clean molybdenum (110) versus OH-terminated amorphous SiO₂ (4.1 OH/nm²), initial uptake of HfCl4 after the inhibitor pyridine (100 Pa; a full layer wherever it stays), precursor at 10 Pa by transition-state theory on optB88-vdW//r²SCAN+rVV10 (no better than guessing on published processes) (remark: r2SCAN+rVV10 missed its lab check on sticking probabilities; first steps on ideal surfaces, not a film's selectivity; one patch of a glass that a learned potential made; the limits are for a further step that takes 1 s or no time; the slab has a lower form; this approach missed its lab check on selectivity) -> minimum log10 ratio of the uptake rate on Mo(110) to that on SiO₂ at 150 °C -16.6, minimum log10 ratio of the uptake rate on Mo(110) to that on SiO₂ at 250 °C -16.7, minimum log10 ratio of the uptake rate on Mo(110) to that on SiO₂ at 350 °C -16.7, log10(uptake rate on Mo(110) / uptake rate on SiO₂) at 150 °C, upper limit -13.0, log10(uptake rate on Mo(110) / uptake rate on SiO₂) at 250 °C, upper limit -11.3, log10(uptake rate on Mo(110) / uptake rate on SiO₂) at 350 °C, upper limit -10.1